Simulation summary

Within HSE06, trivalent Ge center back-bonded to two Ge atoms and one O atom near the Ge(001)/GeO$_2$ interface (0.9 Å into the Ge from interface 1, total charge +1, reaction: Ge-H + H on an anion → bare Ge + H2) (remark: one path at one site in one model; not checked against measurements) is found to have a transition state (TS) energy with the noninteracting neutral dangling bond, H$_2$ gas molecule and Ge valence-band-edge hole as the reference of 0.38 eV and a final-state energy relative to the isolated neutral dangling bond, gas-phase H$_2$ and a hole at the Ge VBM of 0.26 eV. Within HSE06, a Si dangling bond (backed by two O and one Ge) near the interface of SiO2 on Ge(001) (1.1 Å into the amorphous SiO2 from interface 2, total charge +1, reaction: Si-H + H on an anion → bare Si + H2) (remark: one path at one site in one model; the bonds that change differ from those named; this method missed its lab check) is found to have a transition state (TS) energy with the noninteracting neutral dangling bond, H$_2$ gas molecule and Ge valence-band-edge hole as the reference of 0.01 eV and a final-state energy relative to the isolated neutral dangling bond, gas-phase H$_2$ and a hole at the Ge VBM of -1.23 eV.